Calculated properties

[HSE] Y5InTe4 (space group I4/m), (100) surface, 9.6 Å film: D(E) averaged from about 0.2 eV below to about 0.2 eV above EF = 0.419 states/eV per atom
[BEEF-vdW] Zr2PS2 (space group R-3m), two-dimensional (2D) nanosheet, 1 layer: D(E) averaged from about 0.2 eV below to about 0.2 eV above EF = 0.391 states/eV per atom
[r²SCAN] CoPt2 (space group Cmcm), (001) surface, 5.7 Å film: D(E) averaged from about 0.2 eV below to about 0.2 eV above EF = 0.910 states/eV per atom, spin polarization near the Fermi level = -39.31 %, highest spin magnetic moment among all atomic sites = 2.262 μB
[HSE03] CuPt2Y (space group I4/mmm), (100) facet, 6.1 Å film (remark: doubtful): D(E) averaged from about 0.2 eV below to about 0.2 eV above EF = 0.374 states/eV per atom
[vdW-DF3-opt2] PdSr2Ge2 (space group C2/m), (010) facet, 8.8 Å film: D(E) averaged from about 0.2 eV below to about 0.2 eV above EF = 0.488 states/eV per atom
[GGA-PBEsol] Ag4PdMg5, slab model of the (101) surface, about 13 Å thick ({510} on the underlying cubic axes), with Au for the outermost Ag: D(E) averaged from about 0.2 eV below to about 0.2 eV above EF = 0.321 states/eV per atom
[r2SCAN+rVV10] Hf5MoFe4 (space group P4/mmm), (110) surface, 6.6 Å film: D(E) averaged from about 0.2 eV below to about 0.2 eV above EF = 0.979 states/eV per atom, spin polarization near the Fermi level = -35.29 %, highest spin magnetic moment among all atomic sites = 2.476 μB
[r²SCAN] Co5NiCu (space group R3m): D(E) averaged from about 0.2 eV below to about 0.2 eV above EF = 0.804 states/eV per atom, spin polarization near the Fermi level = -67.37 %, highest spin magnetic moment among all atomic sites = 1.951 μB
[DFT-LDA] GaV2, slab model of the (110) surface, about 11 Å thick, with Al for the outermost Ga: D(E) averaged from about 0.2 eV below to about 0.2 eV above EF = 1.221 states/eV per atom, spin polarization near the Fermi level = 1.50 %, highest spin magnetic moment among all atomic sites = 0.534 μB
[GGA-PBEsol] UOS (space group P4/nmm) (remark: doubtful): D(E) averaged from about 0.2 eV below to about 0.2 eV above EF = 2.169 states/eV per atom, spin polarization near the Fermi level = 95.09 %
[HSE] W4V5Ta (space group P4/mmm), (101) facet, 9.0 Å film: D(E) averaged from about 0.2 eV below to about 0.2 eV above EF = 0.631 states/eV per atom
[r²SCAN] AgMg3Sr4 (space group P4/mmm): D(E) averaged from about 0.2 eV below to about 0.2 eV above EF = 0.798 states/eV per atom